Calculated properties

Compound; Space group; Case; Theory; Remark; Result
(0001) face of wurtzite-structure ZnO after hydroxylation, carrying 5.6 OH bridges per nm²; -; "surface O atom (bonded to H and Zn, and to Sn of the adsorbate; donating an H bond to O; 0.6 Å above the adsorbate-free surface's top heavy atom) beside the adsorbed product of the step O-SnMe(NMe2)2* + H2O → O-SnMe(NMe2)(OH)* + HNMe2 (earlier: SnMe(NMe2)3 binds at O-H and loses NMe2 as HNMe2), coverage 0.92 per nm²"; r²SCAN on r²SCAN+rVV10 geometries; "the slab has an unscreened polarization field; the product may have lower forms"; "ground-state partial charge on O from Bader analysis -1.32 e; QTAIM charge of O in the presence of the core hole, including the hole's charge -0.86 e"
tantalum nitride TaN; Fm-3m; free-standing wire, 0.42 nm across and running along [111],, 10 atoms per repeat, as Ta5N5, 300 K, current along the wire; PBEsol on rescaled r²SCAN geometries; "not checked against measurements; gapped, so only thermal carriers conduct and the value is very unsure"; "ballistic conductance 0.0003 G₀; area-specific ballistic conductance G_bal/A 0.0002 ×10¹⁵ S/m²; ratio of ballistic conductance per cross-sectional area to that of the bulk 0.0001; fraction of bulk conductivity at the same constant scattering time 0.000"
clean Ta(110); -; ordered monolayer of the carboxylic acid C8H8O2 (R-COOH → RCOO* + ½ H2, R = benzyl), 5.21 molecules per nm², 2 per cell; optB88-vdW on rev-vdW-DF2 geometries; "not checked against measurements; a carboxylate has bent over, and binds through its carbon too"; ΔE_rxn per molecule (vs uncoated surface + gas, negative if favourable) -3.38 eV
wurtzite AlN; P63mc; hafnium–lithium complex (Hf_Al–Li_Al), charge +1, spin 1, about Cs symmetry, nucleus: Li with 4 N at 1.93 to 2.14 Å, part of the defect, 2.14 Å from the atom with the most spin; PBEsol on HSE06 geometries; -; "contact hyperfine coupling to the lithium-7 nucleus -1.19 MHz; anisotropic ⁷Li hyperfine constant b (A∥ = a + 2b) -1.45 MHz; ⁷Li quadrupolar coupling constant C_Q 0.22 MHz; Voronoi spin population of the atom 0.070 electrons"
monoclinic HfO2; P21/c; nitrogen–yttrium complex (N_O–Y_Hf), charge -1, spin 1/2, on the O site with 4 Hf at a mean 2.20 Å, about C1 symmetry, nucleus: Y with 6 O at 2.14 to 2.32 Å and 1 N at 2.45 Å, part of the defect, 2.45 Å from the atom with the most spin; PBEsol on HSE06 geometries; this charge is never the stable one; Voronoi spin population of the atom 0.031 electrons
α-cristobalite SiO2 (101) with a trimethylsiloxy grafting density of 2.4 nm⁻² and a surface OH density of 2.4 nm⁻²; -; "O atom (in a molecule with no bond to the surface; bonded to C; accepting an H bond from O) of intact adsorbed benzaldehyde, coverage 0.61 per nm²"; r²SCAN on r²SCAN+rVV10 geometries; "one of several forms of this termination; at best metastable, as a reacted form is lower"; "ground-state partial charge on O from Bader analysis -1.16 e; QTAIM charge of O in the presence of the core hole, including the hole's charge -0.70 e; core-hole-induced increase in the adsorbate's Bader electron count (overestimates CT) 0.10"
Hf0.25Zr0.75O2 (polar orthorhombic Pca2₁) doped with Al on 6.25% of the cation sublattice and charge-balanced by vacancies on 1.56% of O sites; -; stress-free, one quasi-random Zr23Hf7Al2O63 cell, uniform polarization reversal through the tetragonal structure; PBEsol; not checked against measurements; "transition-state energy for polarization switching, relative to the initial polar state 37.9 meV per formula unit; energy offset of the reversed-polarization state from the starting state, without dopant migration 33.6 meV per formula unit; spontaneous polarization P_s (half the switched charge along c) 42.7 μC/cm²"
amorphous InGaZnO4; -; "O atom (bonded to 2 In, 1 Ga and 1 Zn; to 2 In and 2 Ga without the defect; 2.80 Å from the defect) at an O vacancy with one H 2.3 Å away (charge -1; as H on metal; the missing O was bonded to 1 In and 2 Ga; the metals nearest to the vacant site are Ga at 1.5 Å, Zn at 1.6 Å, Zn at 2.3 Å, Ga at 2.5 Å and Ga at 3.0 Å)"; r2SCAN; "not checked against measurements; a learned potential made the glass; metals trap two of the electrons, and in HSE06 such forms are almost never as stable as charge +1; without the cell's charged background, about 0.2 eV higher per unit of positive charge; with the core hole its sign may differ"; "initial-state O 1s core-level binding energy shift relative to the O average in the defect-free film 0.42 eV; change in the atom's initial-state O 1s binding energy on introducing the defect 0.43 eV"
wurtzite GaN; -; fluorine–manganese complex (F_N–Mn_Ga), charge +2, spin 2, about Cs symmetry, nucleus: Ga with 4 N at 1.94 to 1.97 Å, 3.3 Å from the atom with the most spin; PBEsol on HSE06 geometries; -; "nuclear quadrupole coupling constant (NQCC) of gallium-69 6.59 MHz; Voronoi spin population of the atom 0.012 electrons"
zinc-blende AlP; F-43m; Sc on Al's site; DD-RSH-CAM; -; "r_min(Sc–P), charge state q = 0 2.49 angstrom; displacement of Sc from the lattice site in charge state 0 0.08 angstrom"
gas-phase protolysis Cu(hfac)(cod) + CH3OH → Cu(CH3O)(cod) + Hhfac; -; Hhfac: hexafluoroacetylacetone (enol), cod: 1,5-cyclooctadiene, hfac: hexafluoroacetylacetonate; collision-limit rate theory on r²SCAN-D4//ωB97X-D3(BJ); "the same calculation in ωB97M-V missed its lab check on rates; no saddle was found, and the real rate may be far lower"; "log10 of an upper bound on the high-pressure-limit rate coefficient in cm³ molecule⁻¹ s⁻¹ at 100 °C -28.6; log10 of an upper bound on the high-pressure-limit rate coefficient in cm³ molecule⁻¹ s⁻¹ at 200 °C -24.2; log10 of an upper bound on the high-pressure-limit rate coefficient in cm³ molecule⁻¹ s⁻¹ at 300 °C -21.3; log10 of an upper bound on the high-pressure-limit rate coefficient in cm³ molecule⁻¹ s⁻¹ at 400 °C -19.3"
dangling bond on nitrogen bridging two silicon atoms, with fluorine introduced, near the interface of a Si2N2O film on (001)-oriented Si; -; 3.2 Å into the amorphous Si2N2O from interface 2; HSE06; one site in one model; "spin-only total magnetic moment of the supercell, charge state 0 0.00 μB; nearest-neighbour distance of the F atom (F–N), q = 0 1.398 angstrom; atomic charge of F in the intrinsic atomic orbital basis, charge state 0 -0.22 e"